TiCl₃ adsorbed on the (110) facet of Al₃Ti with Al as the terminating layer; r2SCAN+rVV10//rev-vdW-DF2 (remark: the same calculation in rev-vdW-DF2 missed its lab check on binding energies; may include the slab's own magnetism); adsorption free energy in the harmonic approximation at 200 °C and 10 Pa -1.31 eV; adsorption free energy in the harmonic approximation at 300 °C and 10 Pa -1.04 eV; adsorption free energy in the harmonic approximation at 400 °C and 10 Pa -0.77 eV
wurtzite GaN doped with 8.33% Gd on the cation sites, (0001) film at -2% biaxial strain, one quasi-random Ga44Gd4N48 cell, uniform polarization reversal through the layered hexagonal structure; r2SCAN+rVV10 (remark: 4f levels left out); volume per cation at the transition state 24.56 Å3; saddle-point c/a ratio 1.780; theoretical band gap Eg (at the transition state) 2.1 eV
H-terminated Si(100)-(2×1), one H per surface dimer atom, butanal adsorbed, 1.18 nm² cell; transition-state theory on ωB97M-V//r2SCAN+rVV10 (remark: not checked against measurements); common logarithm of k_des in s⁻¹ for the molecularly adsorbed species leaving intact at 150 °C 12.4
wurtzite AlN doped with 6.25% B on the cation sites, stress-free, one quasi-random Al45B3N48 cell; r2SCAN; longitudinal acoustic velocity along c (open circuit) 11.27 km s⁻¹
β-ZrF₄ (100) surface, ligand transfer F* + AlCl(CH3)2 → CH3* + AlFCl(CH3), which hands CH3 to a top Zr atom (originally bonded to 6 F), 1.54 nm² cell; transition-state theory on HSE06-D3(BJ)//r2SCAN+rVV10 (remark: r2SCAN+rVV10 missed its lab check on barriers; a higher saddle may lie on the way; the barrier may be largely the molecule's release from another site; the products lie above the transition state); log10 of the first-order rate constant in s⁻¹ for reaction of the adsorbed reactant at 150 °C 1.4; log10 of the first-order rate constant in s⁻¹ for reaction of the adsorbed reactant at 250 °C 3.4; log10 of the first-order rate constant in s⁻¹ for reaction of the adsorbed reactant at 350 °C 4.9
silicon–nickel neutral-atom pair in isolation, lowest electronic state found, head-on collision, by centre-of-mass energy; scalar-relativistic ωB97M-V (remark: not checked against measurements); internuclear separation at closest approach for E = 1 eV 1.553 Å; internuclear separation at closest approach for E = 3 eV 1.474 Å; internuclear separation at closest approach for E = 10 eV 1.314 Å; internuclear separation at closest approach for E = 30 eV 1.108 Å; internuclear separation at closest approach for E = 100 eV 0.875 Å; internuclear separation at closest approach for E = 300 eV 0.675 Å
uncovered Cu(111) substrate, one impact of a neutral 35 eV Ar atom, incident along the normal, on a line that passes 0.71 Å from Cu at the top and 1.90 Å from Cu at the top, slab at 0 K, depths below the host's highest atom, negative above it; r2SCAN molecular dynamics (remark: one trajectory, not a mean); lattice kinetic energy of the slab at time 1 fs 0.00 eV; lattice kinetic energy of the slab at time 6 fs 0.00 eV; lattice kinetic energy of the slab at time 11 fs 0.00 eV; lattice kinetic energy of the slab at time 16 fs 0.00 eV; lattice kinetic energy of the slab at time 21.3 fs 0.42 eV; lattice kinetic energy of the slab at time 25.2 fs 6.15 eV
tungsten carbide (WC) (space group P-6m2, no. 187), substrate-free layer, 1.17 nm thick, parallel to the (11-20) plane, 8 atomic layers; PBEsol + non-self-consistent spin-orbit coupling on rescaled r2SCAN geometries (remark: functionals differ widely on its moments); Fermi-level DOS per atom 0.344 states/(eV atom)